According to r²SCAN+rVV10, the reaction N-H* + MoO2Cl2 → N-MoO2Cl* + HCl (first ligand exchange) on θ-TaN(0001) capped by a complete NH layer in place of the next N plane (0.89 nm² cell) (remark: its electronic state is in doubt) has an interatomic distance of the newly created Mo-N bond in the reaction product of 1.87 Å. At the ωB97X-D3(BJ) level, the pre-reactive complex for WCl5 + Si(NH2)(OSiH3)3 → W(NHSi(OSiH3)3)Cl4 + HCl (gas phase) (doublet; second reactant: a molecular model of an amino group on oxide; surface modeled: silicon oxynitride) shows an entropy minus the summed entropies of the isolated reactants, all at 1 bar and 298 K of -208.4 J/(mol K), a net Hirshfeld charge on the first reactant moiety of -0.11 e and a fragment spin population of reactant 1 of 0.98. At the rev-vdW-DF2 on r²SCAN+rVV10 geometries level, one Xe atom on free-standing monolayer h-BN with a 16-atom hole (four rings, fused as in pyrene) whose 10 rim atoms each carry one H (the relaxed defect's two sides differ, and one is called the upper) (remark: r2SCAN+rVV10 missed its lab check on the few such cases measured; partly strain, at r2SCAN+rVV10's lattice constant) shows a barrier to pass through the sheet from the upper-side physisorption well of 0.070 eV. At the optB88-vdW on rev-vdW-DF2 geometries level, an ordered monolayer of the carboxylic acid C7H5F9O2 (R-COOH → RCOO* + ½ H2, R = 1H,1H,2H,2H-perfluorohexyl) on clean Co(0001) (3.17 molecules per nm², 1 per cell) (remark: not checked against measurements; uncertain by about 0.2 μB) shows a change in slab spin moment due to the molecular overlayer (ferromagnetic state) of 0.0 μB per molecule. According to harmonic transition-state theory on optB88-vdW//rev-vdW-DF2, breakdown of Hf(HCl)(NH2)Cl already adsorbed on Hf/N-terminated HfN(100) into Hf(NH2)Cl* and HCl* (remark: the same calculation in rev-vdW-DF2 missed its lab check on barriers; freeing the products takes more than this barrier; a reactant or product has no intact minimum; further bonds break past the saddle) has a log10 of the forward rate constant in s⁻¹ at 200 °C of 10.9, a log10 of the forward rate constant in s⁻¹ at 300 °C of 11.2 and a log10 of the forward rate constant in s⁻¹ at 400 °C of 11.4. At the HSE06 level, Be on Si's site next to N on C's site in 4H-SiC (space group P63mc) (4H polytype, charge 0, spin 1/2, on the hexagonal site of C and the hexagonal site of Si, about Cs symmetry, nucleus: C with 4 Si at 1.88 to 1.89 Å, 2.98 Å from the atom with the most spin) shows an isotropic ¹³C hyperfine coupling constant of 8.49 MHz, an axial component b of the carbon-13 hyperfine tensor (A∥ = a + 2b) of 4.19 MHz, a local spin population from Voronoi analysis of 0.037 electrons, a site-projected net spin of s character (PAW sphere) of 0.002 electrons and an atomic p spin population ρp (PAW sphere) of 0.022 electrons. According to r2SCAN, a Cr interstitial (Cr_i) in nickel monosilicide (NiSi) (space group Pnma) (remark: not checked against measurements; it pushes an atom of Ni off its site) has a dissolution energy of Cr, referenced to bulk Cr of 1.96 eV. At the HSE06-D3(BJ) on r²SCAN+rVV10 geometries level, one Se atom on free-standing graphene with a six-atom hole (one ring) whose 6 rim atoms each carry one H (remark: r2SCAN+rVV10 missed the one such barrier measured; the atom probably desorbs more easily than it passes; partly strain, at r2SCAN+rVV10's lattice constant) shows an energy barrier for passing through the sheet from the landing site of 1.39 eV. According to r2SCAN, Au substituting for Zn (Au_Zn) in zinc(II) oxide (ZnO) (charge +1, Au relaxed off the site) has an off-center displacement of Au of 0.62 Å. At the HSE06 level, a P interstitial (P_i) in c-boron nitride (in the lowest form on its migration path) (remark: a rival form or path lies close; not checked against measurements) shows a relaxation volume in charge state +1 with the Fermi level at the valence band maximum of 16.4 Å3 and a relaxation volume ΔV_rel of the +1 charge state, Fermi energy at the conduction band edge of 17.0 Å3. According to r²SCAN+rVV10, the band of the O-H stretch of weakly hydrogen-bonded OH bonded to Si (one mode per cell) at the reacting site before the step O-SiMe3* + ZnEt2 → O-ZnEt* + SiMe3Et (earlier: SiMe3(NMe2) binds at O-H and loses NMe2 as HNMe2) on α-cristobalite SiO2(101) with 4.9 single silanols per nm² (1.6 nm² cell) (remark: such values missed their lab check in r2SCAN+rVV10; rough for a hydrogen-bonded group) has a Morse-estimated fundamental ν01 of 3565 1/cm. At the r²SCAN-D4//ωB97X-D3(BJ) level, the gas-phase abstraction Al(CH3CH(CH3)O)(CH3)2 + Cl → Al(CH3C(CH3)O)(CH3)2 + HCl shows an enthalpy change of the reaction at 298 K of -65.2 kJ mol⁻¹.